DFT results

orthorhombic Al$_{4}$CoLa (Pmma, #51) by r2SCAN meta-GGA → average interband ε₂ between 800 and 2500 nm 32
hexagonal Al$_{3}$CrHf$_{2}$ (P6$_{3}$/mmc, #194) by r2SCAN meta-GGA → average interband ε₂ between 800 and 2500 nm 29
tetragonal AuPt$_{2}$Zn$_{2}$ (P4/mbm, #127) by r2SCAN meta-GGA → average interband ε₂ between 800 and 2500 nm 27
SrAlF6 (Fm-3m) by r2SCAN meta-GGA → average interband ε₂ between 800 and 2500 nm 1.9
Re6IrPd (P-6m2) by r2SCAN meta-GGA → average interband ε₂ between 800 and 2500 nm 44
trigonal P$_{2}$Pd$_{2}$Zr (P$\bar{3}$m1, #164) by r2SCAN meta-GGA → average interband ε₂ between 800 and 2500 nm 12
tetragonal AlIrTa (I4mm, #107) by r2SCAN meta-GGA → average interband ε₂ between 800 and 2500 nm 19
tetragonal B$_{2}$GeIr$_{5}$Zn$_{2}$ (P4/mbm, #127) by r2SCAN meta-GGA → average interband ε₂ between 800 and 2500 nm 25
YV2Ir2 (I4/mmm) by r2SCAN meta-GGA → average interband ε₂ between 800 and 2500 nm 33
cubic BaNb$_{8}$O$_{24}$Sr$_{7}$ (Pm$\bar{3}$m, #221) by r2SCAN meta-GGA → average interband ε₂ between 800 and 2500 nm 0.26
Y6Ge3TeSe2 (C2/m) by r2SCAN+rVV10 → average interband ε₂ between 800 and 2500 nm 13
tetragonal Pt$_{6}$SbSc (P4/mmm, #123) by r2SCAN meta-GGA → average interband ε₂ between 800 and 2500 nm 32